Calculated properties

We ran r2SCAN on an O atom (bonded to 2 In, 1 Ga and 1 Zn at 1.96 to 2.16 Å) in amorphous phase of In-Ga-Zn-O with 2:1:1 cation stoichiometry (quenched structure 2, no defects) (remark: such values missed their lab check; a learned potential made the glass) and found that its quadrupole coupling C_Q of ¹⁷O is -2.44 MHz and its field-gradient asymmetry η is 0.88.
We ran LAK on r²SCAN geometries on an O atom (bonded to 3 In; 3.28 Å from the defect) at an O vacancy holding one H (charge +1; as H on metal; the missing O was bonded to 2 In and 1 Ga; nearest metals Ga at 1.9 Å, In at 2.1 Å, In at 2.5 Å, Ga at 3.5 Å and In at 3.5 Å) in a-InGaZnO₄ obtained at a quenching rate of 270 K ps⁻¹ (remark: such values missed their lab check; a learned potential made the glass) and found that its quadrupole coupling C_Q of ¹⁷O is 3.73 MHz.
We ran HSE06 on r²SCAN geometries on an O atom (bonded to 3 In and 1 Zn; 3.37 Å from the defect) at an O vacancy (charge +2; the missing O was bonded to 2 In and 1 Ga; nearest metals In at 2.4 Å, Ga at 2.6 Å, Ga at 2.8 Å, In at 3.0 Å and Ga at 3.2 Å) in amorphous phase of In-Ga-Zn-O with 1:2:1 cation stoichiometry (remark: such values missed their lab check; a learned potential made the glass) and found that its quadrupole coupling C_Q of ¹⁷O is -3.91 MHz.
When an O atom (bonded to 3 In and 1 Zn; 3.19 Å from the defect) at an O vacancy (charge 0; the missing O was bonded to 3 In; nearest metals In at 2.0 Å, In at 2.1 Å, In at 2.3 Å, In at 2.9 Å and Zn at 3.2 Å) in amorphous In-Ga-Zn oxide (In:Ga:Zn = 10:1:1) is calculated with r2SCAN (remark: such values missed their lab check; a learned potential made the glass; it may ionize in a larger cell), the quadrupole coupling C_Q of ¹⁷O is 1.67 MHz and the field-gradient asymmetry η is 0.13.
We ran LAK on r²SCAN geometries on an O atom (bonded to 2 In, 1 Ga and 1 Zn; 3.91 Å from the defect) at an O vacancy (charge +2; the missing O was bonded to 1 In and 2 Ga; nearest metals Ga at 2.2 Å, In at 2.6 Å, Ga at 3.0 Å, Zn at 3.4 Å and In at 3.5 Å) in amorphous phase of In-Ga-Zn-O with 1:3:2 cation stoichiometry (remark: such values missed their lab check; a learned potential made the glass; includes a lasting rearrangement of the glass) and found that its quadrupole coupling C_Q of ¹⁷O is -2.73 MHz.
We ran r2SCAN on an O atom (neighbours In at 2.12 Å (which has 5 O), In at 2.15 Å (5 O), In at 2.24 Å (4 O), In at 2.43 Å (5 O); 2.59 Å from the defect) at interstitial H (charge -1; as H on metal; nearest metals In at 1.9 Å, In at 1.9 Å, In at 2.6 Å, In at 2.6 Å and In at 3.8 Å) in In₂O₃ with an amorphous structure (remark: such values missed their lab check; a learned potential made the glass; usually not the lowest form at this charge) and found that its quadrupole coupling C_Q of ¹⁷O is 2.00 MHz and its field-gradient asymmetry η is 0.73.
We ran LAK on r²SCAN geometries on an O atom (of a hydroxyl; neighbours Ga at 2.01 Å (which has 5 O), Ga at 2.12 Å (6 O), In at 2.26 Å (5 O); H at 0.989 Å; 0.99 Å from the defect) at interstitial H (charge +1; as a hydroxyl; nearest metals Ga at 2.4 Å, Ga at 2.5 Å, Ga at 2.6 Å, Ga at 2.6 Å and In at 2.7 Å) in amorphous phase of In-Ga-Zn-O with 1:4:1 cation stoichiometry (remark: such values missed their lab check; a learned potential made the glass) and found that its quadrupole coupling C_Q of ¹⁷O is -4.39 MHz and its field-gradient asymmetry η is 0.75.
We ran HSE06 on r²SCAN geometries on an O atom (bonded to 4 In; to 3 In without the defect; 2.57 Å from the defect) at interstitial H (charge -1; as H on metal; nearest metals In at 1.8 Å, Ga at 1.8 Å, In at 3.1 Å, Ga at 3.1 Å and In at 3.4 Å) in amorphous phase of In-Ga-Zn-O with 3:1:1 cation stoichiometry (remark: such values missed their lab check; a learned potential made the glass; usually not the lowest form at this charge) and found that its quadrupole coupling C_Q of ¹⁷O is 4.45 MHz.